We ran r2SCAN+rVV10 on InAsSe(001) (#62) and found that its ionization energy is 5.43 eV. When OII-hafnium oxide(001) is calculated with DFT (r2SCAN), the ionization energy is 7.50 eV. We ran r2SCAN+rVV10 on ZnAlSbTe(112̄0) (#160) and found that its ionization energy is 5.23 eV. We ran DFT (r2SCAN) on PbNi₄O₈(001) (#2) and found that its ionization energy is 4.64 eV. We ran DFT (r2SCAN) on Na₉ScMo₆O₂₄(112̄0) (#148) and found that its ionization energy is 7.04 eV. We ran r2SCAN+rVV10 on beta-tetraphosphorus pentasulfide(010) and found that its ionization energy is 6.26 eV. When ZrSnO₄(100) (#65) is calculated with r2SCAN+rVV10, the ionization energy is 7.68 eV. When chalcopyrite silver gallium sulfide(110) (#122) is calculated with DFT-PBEsol, the ionization energy is 5.98 eV. When NaAlTe₂(110) (#140) is calculated with DFT (r2SCAN), the ionization energy is 4.15 eV. We ran DFT (r2SCAN) on MgScAlO₄(001) (#11) and found that its ionization energy is 6.96 eV. We ran DFT-PBEsol on CuNbO₃(110) (#12) and found that its ionization energy is 6.44 eV. When Ca₃GeSi₂O₉(001) (#2) is calculated with DFT (r2SCAN), the ionization energy is 6.11 eV. When Al₅Sb₃Te₃(010) (#8) is calculated with r2SCAN+rVV10, the ionization energy is 5.33 eV. When the (112) face of bismuth oxytelluride (Bi₂O₂Te) (#139) is calculated with r2SCAN+rVV10, the ionization energy is 4.75 eV. We ran DFT (r2SCAN) on the (010) surface of Mg2HgS3 (Fdd2) and found that its ionization energy is 6.52 eV. We ran DFT (r2SCAN) on SiTeS(101) (#12) and found that its ionization energy is 5.85 eV. When AuIn₃O₆(001) (#12) is calculated with DFT (r2SCAN), the ionization energy is 7.18 eV. We ran r2SCAN+D4 on rhombohedral bismuth selenide(011̄5) (#166) and found that its ionization energy is 4.95 eV. We ran DFT (r2SCAN) on NaYI₄(010) (#13) and found that its ionization energy is 6.47 eV. We ran DFT (r2SCAN) on RhAsSe(100) (#198) and found that its ionization energy is 5.14 eV. When the (121) face of platinum(II) sulfide (PtS) (#84) is calculated with DFT (r2SCAN), the ionization energy is 5.61 eV. When the (111) surface of Lu2Hf2O7 (C2/m) is calculated with DFT (r2SCAN), the ionization energy is 6.35 eV. When orthorhombic BaCu₂S₂(210) is calculated with r2SCAN+rVV10, the ionization energy is 3.66 eV. When the (01-15) surface of Li2Pb2S3 (R-3m) is calculated with r2SCAN+rVV10, the ionization energy is 4.52 eV. When ilmenite-type magnesium metastannate(0001) (#148) is calculated with DFT (r2SCAN), the ionization energy is 6.22 eV. When the (10-1) surface of RbSeS4 (P-1) is calculated with r2SCAN+rVV10, the ionization energy is 4.93 eV. We ran DFT (r2SCAN) on LiCd₂InS₄(102) (#121) and found that its ionization energy is 6.12 eV. We ran DFT (r2SCAN) on NaInS₂(101̄4) (#166) and found that its ionization energy is 5.62 eV. When LuBiO₄(111̄) (#13) is calculated with DFT (r2SCAN), the ionization energy is 6.17 eV. We ran r2SCAN+D4 on Bi₄As₂Se₃(0001) (#164) and found that its ionization energy is 5.84 eV. When NiGeO₂(100) (#14) is calculated with r2SCAN+U, the ionization energy is 5.88 eV. We ran DFT (r2SCAN) on the (310) face of usovite (Ba₂CaMgAl₂F₁₄) and found that its ionization energy is 8.76 eV.